DFT results

[r2SCAN+rVV10] F-terminated m-ZrO₂(-111) (18.0 F nm⁻²), reaction Zr* + 4 F* + 3 Zn(C2H5)2(g) → Zr vacancy + ZrF(C2H5)3(g) + 3 ZnF(C2H5)(g) at a top Zr atom (originally bonded to 6 F; already out on the surface, 6.4 Å from its lattice site), 1.33 nm² cell of a rebuilt version of the surface (remark: this method missed its lab check on which materials etch; the last uptake includes an O atom's return to its site; the surface has many rebuilt forms, and lower ones may exist; the surface is metastable, as it has a lower form): overall reaction energy, normalized per atom removed = 6.17 eV
[rev-vdW-DF2//r2SCAN+rVV10] α-AlF3(01-12) with one added AlF3 unit, reaction Al* + 3 F* + 2 CF3COOH(g) → AlF(CF3COO)2(g) + 2 HF(g) at the added Al atom (originally bonded to 5 F), 1.92 nm² cell (remark: r2SCAN+rVV10 missed its lab check on which materials etch): overall reaction energy, normalized per atom removed = 2.90 eV